## MnP-type NiSi (No. 62), (010) top surface, current along [100], single crystal with fully diffuse surfaces
r2SCAN + a Boltzmann size-effect model results
remark: not checked against measurements; its bulk resistivity comes from a calculation that missed its lab check
resistivity at 295 K for a film thickness of 5 nm: 16.6 μΩ-cm
resistivity at 295 K for a film thickness of 10 nm: 13.1 μΩ-cm
resistivity at 295 K for a film thickness of 20 nm: 10.9 μΩ-cm

## Cu$_{2}$GaSr (No. 166), (0001) top surface, current along [11-20], single crystal with fully diffuse surfaces
r2SCAN + a Boltzmann size-effect model results
remark: not checked against measurements; its bulk resistivity comes from a calculation that missed its lab check
resistivity at 295 K for a film thickness of 5 nm: 12.2 μΩ-cm
resistivity at 295 K for a film thickness of 10 nm: 11.1 μΩ-cm
resistivity at 295 K for a film thickness of 20 nm: 10.6 μΩ-cm

## CsCl-type AgLi (No. 221), averaged over orientations, single crystal with fully diffuse surfaces
RPBE + a Boltzmann size-effect model results
remark: not checked against measurements; its bulk resistivity comes from a calculation that missed its lab check
resistivity at 295 K for a film thickness of 5 nm: 17.5 μΩ-cm
resistivity at 295 K for a film thickness of 10 nm: 12.6 μΩ-cm
resistivity at 295 K for a film thickness of 20 nm: 9.97 μΩ-cm
resistivity at 295 K for a film thickness of 50 nm: 8.32 μΩ-cm

## D022 Al$_{3}$Ti (No. 139), (101) top surface, current along [010], single crystal with fully diffuse surfaces, D022 structure
r2SCAN + a Boltzmann size-effect model results
remark: not checked against measurements; its bulk resistivity comes from a calculation that missed its lab check
resistivity at 295 K for a film thickness of 5 nm: 27.1 μΩ-cm
resistivity at 295 K for a film thickness of 10 nm: 18.6 μΩ-cm
resistivity at 295 K for a film thickness of 20 nm: 13.9 μΩ-cm

## CsCl-type AuMg, averaged over orientations, single crystal with fully diffuse surfaces
r2SCAN + a Boltzmann size-effect model results
remark: not checked against measurements; its bulk resistivity comes from a calculation that missed its lab check
resistivity at 295 K for a film thickness of 5 nm: 14.0 μΩ-cm
resistivity at 295 K for a film thickness of 10 nm: 10.1 μΩ-cm
resistivity at 295 K for a film thickness of 20 nm: 7.87 μΩ-cm
resistivity at 295 K for a film thickness of 50 nm: 6.53 μΩ-cm

## MoPt (No. 51), averaged over orientations, single crystal with fully diffuse surfaces
r2SCAN + a Boltzmann size-effect model results
remark: not checked against measurements; its bulk resistivity comes from a calculation that missed its lab check
resistivity at 295 K for a film thickness of 5 nm: 34.2 μΩ-cm
resistivity at 295 K for a film thickness of 10 nm: 27.4 μΩ-cm
resistivity at 295 K for a film thickness of 20 nm: 23.9 μΩ-cm
resistivity at 295 K for a film thickness of 50 nm: 22.0 μΩ-cm

## Al$_{5}$W (No. 182), averaged over orientations, single crystal with fully diffuse surfaces
RPBE + a Boltzmann size-effect model results
remark: not checked against measurements; its bulk resistivity comes from a calculation that missed its lab check
resistivity at 295 K for a film thickness of 5 nm: 35.6 μΩ-cm
resistivity at 295 K for a film thickness of 10 nm: 24.9 μΩ-cm
resistivity at 295 K for a film thickness of 20 nm: 18.8 μΩ-cm
resistivity at 295 K for a film thickness of 50 nm: 14.9 μΩ-cm

## Cd3In (Pm-3m), averaged over orientations, single crystal with fully diffuse surfaces
PBEsol + a Boltzmann size-effect model results
remark: not checked against measurements; its bulk resistivity comes from a calculation that missed its lab check; the lattice has imaginary phonons at 295 K in one or more functionals
resistivity at 295 K for a film thickness of 5 nm: 15.5 μΩ-cm
resistivity at 295 K for a film thickness of 10 nm: 11.8 μΩ-cm
resistivity at 295 K for a film thickness of 20 nm: 9.76 μΩ-cm
resistivity at 295 K for a film thickness of 50 nm: 8.57 μΩ-cm

## beta-brass (CuZn), (111) top surface, current along [10-1], single crystal with fully diffuse surfaces
r2SCAN + a Boltzmann size-effect model results
remark: not checked against measurements; its bulk resistivity comes from a calculation that missed its lab check
resistivity at 295 K for a film thickness of 5 nm: 12.0 μΩ-cm
resistivity at 295 K for a film thickness of 10 nm: 7.98 μΩ-cm
resistivity at 295 K for a film thickness of 20 nm: 5.84 μΩ-cm

## Pt$_{8}$Ti (No. 139), averaged over orientations, single crystal with fully diffuse surfaces
PBEsol + a Boltzmann size-effect model results
remark: not checked against measurements; its bulk resistivity comes from a calculation that missed its lab check
resistivity at 295 K for a film thickness of 5 nm: 18.7 μΩ-cm
resistivity at 295 K for a film thickness of 10 nm: 14.8 μΩ-cm
resistivity at 295 K for a film thickness of 20 nm: 12.7 μΩ-cm
resistivity at 295 K for a film thickness of 50 nm: 11.5 μΩ-cm

## orthorhombic Ni$_{3}$Sb, (110) top surface, current along [001], single crystal with fully diffuse surfaces, with the a axis shorter than b
r2SCAN + a Boltzmann size-effect model results
remark: not checked against measurements; its bulk resistivity comes from a calculation that missed its lab check
resistivity at 295 K for a film thickness of 5 nm: 20.6 μΩ-cm
resistivity at 295 K for a film thickness of 10 nm: 16.0 μΩ-cm
resistivity at 295 K for a film thickness of 20 nm: 13.6 μΩ-cm

## TiCr2 (Fd-3m), (111) top surface, current along [10-1], single crystal with fully diffuse surfaces
r2SCAN + a Boltzmann size-effect model results
remark: not checked against measurements; its bulk resistivity comes from a calculation that missed its lab check
resistivity at 295 K for a film thickness of 5 nm: 26.0 μΩ-cm
resistivity at 295 K for a film thickness of 10 nm: 20.2 μΩ-cm
resistivity at 295 K for a film thickness of 20 nm: 17.1 μΩ-cm

## SiZr$_{2}$ (No. 140), (110) top surface, current along [001], single crystal with fully diffuse surfaces
r2SCAN + a Boltzmann size-effect model results
remark: not checked against measurements; its bulk resistivity comes from a calculation that missed its lab check
resistivity at 295 K for a film thickness of 5 nm: 17.5 μΩ-cm
resistivity at 295 K for a film thickness of 10 nm: 14.7 μΩ-cm
resistivity at 295 K for a film thickness of 20 nm: 13.2 μΩ-cm

## BiLi (No. 123), (100) top surface, current along [010], single crystal with fully diffuse surfaces
r2SCAN + a Boltzmann size-effect model results
remark: not checked against measurements; its bulk resistivity comes from a calculation that missed its lab check
resistivity at 295 K for a film thickness of 5 nm: 14.2 μΩ-cm
resistivity at 295 K for a film thickness of 10 nm: 11.9 μΩ-cm
resistivity at 295 K for a film thickness of 20 nm: 10.8 μΩ-cm

## AlAu (No. 11), (111) top surface, current in that plane and perpendicular to [1-10], single crystal with fully diffuse surfaces
r2SCAN + a Boltzmann size-effect model results
remark: not checked against measurements; its bulk resistivity comes from a calculation that missed its lab check
resistivity at 295 K for a film thickness of 5 nm: 19.8 μΩ-cm
resistivity at 295 K for a film thickness of 10 nm: 14.7 μΩ-cm
resistivity at 295 K for a film thickness of 20 nm: 12.0 μΩ-cm

## Cu$_{4}$InMg (No. 216), (111) top surface, current in that plane and perpendicular to [10-1], single crystal with fully diffuse surfaces
r2SCAN + a Boltzmann size-effect model results
remark: not checked against measurements; its bulk resistivity comes from a calculation that missed its lab check
resistivity at 295 K for a film thickness of 5 nm: 15.9 μΩ-cm
resistivity at 295 K for a film thickness of 10 nm: 12.5 μΩ-cm
resistivity at 295 K for a film thickness of 20 nm: 10.7 μΩ-cm